{"compound": "CoPt₈ (100) surface", "space_group": "I4/mmm", "system": "16.5 Å film", "method": "DFT-PBEsol", "surface formation energy [J m⁻²]": 2.4}
{"compound": "LiAuC2", "space_group": "P-6m2", "system": "(11-20) surface, 9.4 Å film", "method": "HISS+SOC", "remark": "doubtful: it includes the strain energy of another functional's geometry", "surface formation energy [J m⁻²]": 0.3}